Calculated properties

Formula & Space group & Case & Method & QTAIM (Bader) net atomic charge of Ga at the saddle point [e] & Ga magnetic moment at the saddle point [μ_B] & V_rel (saddle point) [Å³] & Closest Ga-Si contact in the saddle-point configuration [Å] & Closest Ga-Zr contact in the saddle-point configuration [Å] \\
\hline
ZrSi2 & #63 & migration of the gallium interstitial, axis convention c < a < b & r²SCAN & -0.30 & 0 & 20.4 & 2.32 & 2.69 \\